Calculated properties

We ran MACE-MPA-0 (machine-learned potential) on ordered Sc₀.₅In₀.₅N (#156) and found that its shear modulus (VRH average) is 44.59 GPa, its polycrystalline Young's modulus (Hill) is 117.9 GPa, its elastic stiffness c11 is 187.0 GPa, its elastic stiffness c12 is 96.33 GPa, its elastic stiffness c13 is 73.42 GPa and its elastic stiffness c33 is 146.7 GPa.
When Al₄GaInP₆ (#8) is calculated with GFN1-xTB (tight binding), the shear modulus (VRH average) is 34.13 GPa, the polycrystalline Young's modulus (Hill) is 88.12 GPa, the maximum zone-centre phonon frequency ω_max of the modelled cell is 396.9 1/cm and the alloy formation enthalpy from the Imm2 parent compounds GaAl₂P₃ and InAl₂P₃ is -16.24 meV/atom.